silanol-terminated SiO₂ (α-cristobalite, (101) face) with 4.9 single ≡Si–OH sites per nm², surface O atom (bonded to Si, and to Mg of the adsorbate; 0.3 Å below the adsorbate-free surface's top heavy atom) beside the adsorbed product of the step O-Mg(EtCp)* + O3 → O-Mg(EtCpO3)* (earlier: Mg(EtCp)2 binds at O-H and loses EtCp as EtCpH), coverage 0.61 per nm² by HSE06 ΔSCF on r2SCAN+rVV10 geometries (remark: its lab check passed, but had no case like this; the product may have lower forms) → O 1s core ionization energy (relative to the vacuum level of the surface with no adsorbate, calibrated using one experimental peak) 535.71 eV, O 1s core-level shift with respect to the substrate line -2.24 eV